3C-silicon carbide, Se(C), charge +1, 1 unpaired electron
functional: r2SCAN meta-GGA
distance from Se to Si (the 4 nearest Si): 2.26 Å

zinc blende Ge0.5Si0.5 (F-43m, cubic), Se(Ge), ordered model, charge +1, 1 unpaired electron
functional: HSE06 hybrid DFT
remark: from a small supercell, whose images affect the defect strongly
distance from Se to Si (the 3 nearest Si): 2.53 Å
stretching force constant between Se and Si (the 3 nearest Si): 1.6 eV/Å²
distance from Se to Si (the 4th nearest Si): 2.54 Å
stretching force constant between Se and Si (the 4th nearest Si): 2.9 eV/Å²